{"formula": "shorted capacitor of wurtzite Al0.67Sc0.33N (0001) on Pt(111) and under W-ended WN(0001)", "case": "8 cation planes thick, ordered alloy with zigzag chains of the rarer cation, fcc Pt and NiAs-type WN strained to fit the film, abrupt single-domain model, polarized toward the top interface, at the interface that the polarization points away from", "xc": "r2SCAN+rVV10", "remark": "not checked against measurements", "areal density of contacts from the film's Al to the electrode's Pt [per nm²]": 21.7, "shortest length of contacts from the film's Al to the electrode's Pt [Å]": 3.01, "mean length of contacts from the film's Al to the electrode's Pt [Å]": 3.04}